Calculated properties

Q: What does PBE0-D3(BJ)//ωB97X-D3(BJ) give for the gas-phase ligand-exchange reaction GaH$_{2}$(CH$_{3}$) + SiH$_{4}$ → GaH$_{3}$ + SiH$_{3}$CH$_{3}$ (remark: not checked against measurements)?
A: The activation enthalpy ΔH‡ at 298 K for the singlet pathway from isolated reactants is 97.3 kJ/mol.

Q: What does r2SCAN-D4//ωB97X-D3(BJ) give for the gas-phase reaction CpIn + N$_{2}$H$_{4}$ → In(NH$_{2}$NH) + C5H6 (remark: the same calculation in ωB97M-V missed its lab check on activation energies; the saddle lies below the separated products)?
A: The activation enthalpy ΔH‡ at 298 K for the singlet pathway from isolated reactants is 82.9 kJ/mol.

Q: What does PW6B95-D3(BJ)//ωB97X-D3(BJ) give for the gas-phase abstraction Ni(EtCp)2 + CH3 → Ni(cyclo[C(CHCH3)CHCHCHCH])(EtCp) + CH4 (remark: the same calculation in ωB97M-V missed its lab check on activation energies; spin-contaminated; part of the path wasn't followed, so the barrier may be higher)?
A: The activation enthalpy ΔH‡ at 298 K for the doublet pathway from isolated reactants is 16.3 kJ/mol.

Task: estimate the CCSD(T)//ωB97X-D3(BJ) result for the protolytic elimination of HCl from WO$_{2}$Cl$_{2}$ + CH$_{3}$CH$_{2}$OH to form WO$_{2}$(CH$_{3}$CH$_{2}$O)Cl in the gas phase (remark: the same calculation in ωB97M-V missed its lab check on activation energies; its basis overbinds saddles with such heavy atoms, so the barrier is probably too low).
Answer: activation enthalpy ΔH‡ at 298 K for the singlet pathway from isolated reactants 9.0 kJ/mol

Q: What does CCSD(T)//ωB97X-D3(BJ) give for the abstraction reaction YCl$_{3}$ + SiCl$_{3}$ → YCl$_{2}$ + SiCl$_{4}$ in the gas phase (remark: the same calculation in ωB97M-V missed its lab check on activation energies; the saddle lies below the separated products; its basis overbinds saddles with such heavy atoms, so the barrier is probably too low)?
A: The activation enthalpy ΔH‡ at 298 K for the doublet pathway from isolated reactants is -36.1 kJ/mol.

Q: What does PW6B95-D3(BJ)//ωB97X-D3(BJ) give for the formation of CoH(SiH$_{2}$Cl)Cl(PF$_{3}$)$_{3}$ from CoH(PF$_{3}$)$_{3}$ and SiH$_{2}$Cl$_{2}$ by gas-phase oxidative addition (remark: the same calculation in ωB97M-V missed its lab check on activation energies)?
A: The activation enthalpy ΔH‡ at 298 K for the singlet pathway from isolated reactants is -11.0 kJ/mol.

Q: What does PW6B95-D3(BJ)//ωB97X-D3(BJ) give for the protolytic elimination of HCl from Nb(CH$_{3}$)$_{3}$Cl$_{2}$ + HI to form Nb(CH$_{3}$)$_{3}$ClI in the gas phase (remark: the same calculation in ωB97M-V missed its lab check on activation energies)?
A: The activation enthalpy ΔH‡ at 298 K for the singlet pathway from isolated reactants is 47.0 kJ/mol.

Task: estimate the ωB97M-V//ωB97X-D3(BJ) result for the gas-phase abstraction Pt(CH3)2(cod) + Br → Pt(cyclo[CH2CH2CHCHCH2CHCHCH])(CH3)2 + HBr (cod: 1,5-cyclooctadiene) (remark: this method missed its lab check on activation energies; the saddle lies below the separated products).
Answer: activation enthalpy ΔH‡ at 298 K for the doublet pathway from isolated reactants 7.4 kJ/mol